- WMn₂Sn intermetallic in Fm3̄m, Ti-on-W substitution (Ti_W), with 25% titanium: PBEsol M_tot per cell 0.000 Bohr magnetons, largest atomic spin magnetic moment 0.000 Bohr magnetons
- Cd₂MgSeTe₂ in P3m1, Bi-on-Te substitution (Bi_Te) (next to 4 Cd), 1 of 8 replaced: r2SCAN (remark: doubtful: the moment doesn't fit the electron count, so bands are partly filled on this k-mesh) M_tot per cell 0.777 Bohr magnetons, largest atomic spin magnetic moment 0.226 Bohr magnetons
- H₄MnO₂Cl₂ in C2/m, S-on-Cl substitution (S_Cl), 1 of 8 replaced: r2SCAN (remark: not the ground state) M_tot per cell 19 Bohr magnetons, largest atomic spin magnetic moment 4.548 Bohr magnetons
- Sn₂TiS₂Se₄ in P3m1, Nb-on-Sn substitution (Nb_Sn) (next to 6 S), with 25% niobium: PBE+D3(BJ) (remark: doubtful: the moment doesn't fit the electron count, so bands are partly filled on this k-mesh) M_tot per cell 0.501 Bohr magnetons, largest atomic spin magnetic moment 0.270 Bohr magnetons
- ScNaSe₂O₆ in Pnma, Hf-on-Sc substitution (Hf_Sc), 1 of 4 replaced: LAK M_tot per cell 1 Bohr magnetons, largest atomic spin magnetic moment 0.281 Bohr magnetons
- Y₂InN₃ (yttrium indium nitride) in Immm, neutral In-site vacancy (V_In), 30-atom supercell: PBE (remark: doubtful: the moment doesn't fit the electron count, so bands are partly filled on this k-mesh) M_tot per cell 2.825 Bohr magnetons, largest atomic spin magnetic moment 0.221 Bohr magnetons
- Sc₂GaAl₃N₆ (scandium gallium aluminum nitride) in Cm, neutral N-site vacancy (V_N) (next to 1 Al, 1 Ga and 2 Sc), 36-atom supercell: r2SCAN M_tot per cell 1 Bohr magnetons, largest atomic spin magnetic moment 0.132 Bohr magnetons
- YGa₄AlN₆ (yttrium gallium aluminum nitride) in Cm, neutral Ga-site vacancy (V_Ga) (site 2 of 2), 36-atom supercell: PBE M_tot per cell 3 Bohr magnetons, largest atomic spin magnetic moment 0.503 Bohr magnetons
- silicon(IV) selenide in Ibam, Cl-on-Se substitution (Cl_Se), with 4.17% chlorine: PBE (remark: doubtful: the cell may not be fully relaxed) M_tot per cell 0.330 Bohr magnetons, largest atomic spin magnetic moment 0.042 Bohr magnetons
- alpha-lithium metaaluminate in R3̄m, P-on-O substitution (P_O), biaxial ε_∥ = -0.75% in (0001) ({111} in cubic indices), 1/14 substitution: PBEsol M_tot per cell 1 Bohr magnetons, largest atomic spin magnetic moment 0.308 Bohr magnetons
- MoSSe in P3m1, Br-on-Se substitution (Br_Se) (site 3 of 4), with 8.33% bromine: PBE (remark: doubtful) M_tot per cell 0.004 Bohr magnetons, largest atomic spin magnetic moment 0.001 Bohr magnetons
- ordered Ga₀.₅Al₀.₅N in Pmc2₁, Hg-on-Ga substitution (Hg_Ga), 1 of 8 replaced: PBE+D3(BJ) M_tot per cell 1 Bohr magnetons, largest atomic spin magnetic moment 0.279 Bohr magnetons
- ordered Cd₀.₅Hg₀.₅S₀.₅Se₀.₅ in R3m, As-on-Se substitution (As_Se), 1 of 7 replaced: HSE03 M_tot per cell 1.002 Bohr magnetons, largest atomic spin magnetic moment 0.178 Bohr magnetons
- SnGeSi4N8 in Pm, neutral N-on-Si antisite (site 4 of 4), 28-atom cell: LDA M_tot per cell 1 Bohr magnetons, largest atomic spin magnetic moment 0.416 Bohr magnetons
- ScLuSi₂O₇ in C2, neutral Si-site vacancy (V_Si), 33-atom supercell: r2SCAN+rVV10 M_tot per cell 4 Bohr magnetons, largest atomic spin magnetic moment 0.930 Bohr magnetons
- fluorite-type strontium dichloride, Se-on-Cl substitution (Se_Cl), with 25% selenium: WC M_tot per cell 1 Bohr magnetons, largest atomic spin magnetic moment 0.584 Bohr magnetons
- KFeSe₂ (potassium iron selenide) in C2/c, neutral Fe-site vacancy (V_Fe), 32-atom supercell: r2SCAN M_tot per cell 2 Bohr magnetons, largest atomic spin magnetic moment 3.346 Bohr magnetons
- ordered Sn₀.₂₅Si₀.₇₅C in P4̄3m, Ga-on-Si substitution (Ga_Si), 1 of 12 replaced: r2SCAN (remark: doubtful) M_tot per cell 0.375 Bohr magnetons, largest atomic spin magnetic moment 0.029 Bohr magnetons
- AZTS in Pmn2₁, Sb-on-S substitution (Sb_S) (site 1 of 3), 1 of 16 replaced: r2SCAN+rVV10 M_tot per cell 1 Bohr magnetons, largest atomic spin magnetic moment 0.187 Bohr magnetons
- Hf₂N₂O in I4/mmm, neutral interstitial N (Nᵢ), 25-atom supercell: PBE M_tot per cell 1 Bohr magnetons, largest atomic spin magnetic moment 0.582 Bohr magnetons
- Y₃Sc₂InN₆ (yttrium scandium indium nitride) in P2/m, neutral Y-site vacancy (V_Y) (site 1 of 2), 24-atom supercell: PBEsol (remark: doubtful) M_tot per cell 0.454 Bohr magnetons, largest atomic spin magnetic moment 0.216 Bohr magnetons
- PbFBr in P4/nmm, Te-on-Br substitution (Te_Br), 1 of 8 replaced: PBEsol M_tot per cell 1 Bohr magnetons, largest atomic spin magnetic moment 0.448 Bohr magnetons
- magnesium metasilicate in C2/m, Ga-on-Mg substitution (Ga_Mg), 1 of 6 replaced: SCAN M_tot per cell 0.926 Bohr magnetons, largest atomic spin magnetic moment 0.399 Bohr magnetons
- ordered Sn₀.₅Ge₂.₅N₄ in Pm, neutral N-site vacancy (V_N) (site 7 of 8), 28-atom supercell: r2SCAN (remark: doubtful) M_tot per cell 0.333 Bohr magnetons, largest atomic spin magnetic moment 0.023 Bohr magnetons
- ordered Cd₀.₅Zn₀.₅O in P3m1, neutral Cd-site vacancy (V_Cd), 36-atom supercell: PBE M_tot per cell 1.908 Bohr magnetons, largest atomic spin magnetic moment 0.263 Bohr magnetons
- ordered Ge₀.₅Si₀.₅O₂ in Cmmm, N-on-O substitution (N_O) (next to 1 Ge and 2 Si), biaxial ε_∥ = +2% on (001) ≡ {001}_tet, 6.25% N: PBEsol M_tot per cell 1 Bohr magnetons
- α-cadmium(II) sulfate in Pmn2₁, neutral S-on-Cd antisite (S_Cd), 24-atom supercell: r2SCAN+D3(BJ) M_tot per cell 2 Bohr magnetons, largest atomic spin magnetic moment 0.503 Bohr magnetons
- InGa3O6 in R3, Zn substituting for Ga (site 2 of 3), 16.7% Zn: PBE+D3(BJ) (remark: doubtful) M_tot per cell 0.001 Bohr magnetons, largest atomic spin magnetic moment 0.000 Bohr magnetons
- α-aluminium oxide, Si-on-Al substitution (Si_Al), 1 of 16 replaced: AM05 M_tot per cell 0.998 Bohr magnetons, largest atomic spin magnetic moment 0.348 Bohr magnetons
- MgNiO2 in R-3m, neutral H interstitial, 28-atom cell: revTPSS M_tot per cell 13 Bohr magnetons, largest atomic spin magnetic moment 1.585 Bohr magnetons
- Ta4MnS8 in P63/mmc, neutral Ta vacancy (site 2 of 2), 26-atom cell: WC M_tot per cell 8.009 Bohr magnetons, largest atomic spin magnetic moment 3.819 Bohr magnetons
- ZrSSe in P3m1, neutral Se-site vacancy (V_Se), 27-atom supercell: LDA M_tot per cell 0.000 Bohr magnetons, largest atomic spin magnetic moment 0.000 Bohr magnetons